Computed values

* Ni$_{3}$RhSi$_{4}$ (space group Pm, monoclinic), (11$\bar{1}$) face: RPBE CO adsorption energy (RPBE) -1.59 eV